Simulation summary

According to PBEsol, Pt2VSi3 in Pmc21, #26 ((001) biaxial strain, ε = +1.2%) has a mean atomic volume of 14 Å³ per atom.